Simulation summary

| formula | symmetry | system | theory | remark | result |
|---|---|---|---|---|---|
| C9H8BrNO2 | #2 | - | r²SCAN+D4 | doubtful | mean electron mass 3.36 electron masses |
| Mg3Hg4Se7 | #160 | R3m order with 43% unlike pairs | SevenNet-0 (machine-learned potential) | - | volume 29.1 Å³ per atom |
| CsRbAg6Te4 | #12 | -1.6% uniaxial strain along [001] | LDA | doubtful: the result may have an error that comes from the set-up or the analysis | hole mass (harmonic mean over directions) 0.553 m_e |
| HfZrTiSiSe8 | #82 | - | r2SCAN | - | volume 22.6 Å³ per atom |
| B6As | R-3m | +2.25% shear strain between [0001] and [11-20] | LDA | doubtful | hole mass (harmonic mean over directions) 0.782 m_e |
| Ba2ZnAl | Imm2 | - | r2SCAN | - | lattice constant a 4.065 Å; lattice constant b 5.781 Å; lattice constant c 11.12 Å; density 4.665 g/cm³; mean distance to the nearest neighbour 3.045 Å |
| TaNb2Ni2Al7 | #8 | - | r2SCAN | - | energy of formation -0.31 eV per atom |
| NiPtO4 | P-3m1 | -2% uniaxial strain along [0001] | r²SCAN+rVV10 | - | mean electron mass 1.20 electron masses |
| C9H14F6N2O4 | #4 | - | HSE06+D3(BJ) | doubtful: it includes the strain energy of another functional's geometry | energy of formation -0.79 eV per atom |
| Cd2Au2AsSb | P3m1 | - | PBEsol | - | volume 21.7 Å³ per atom |
| Ga8Te5Se3 | #6 | Pm order with 19% unlike pairs | PET-OMat-S+D3(BJ) (machine-learned potential) | - | energy relative to the Pm order with 36% unlike pairs 0.235 meV/atom |
| Cs4MgCdPb2 | C2/m | - | r2SCAN | - | elastic Debye temperature 91.76 K |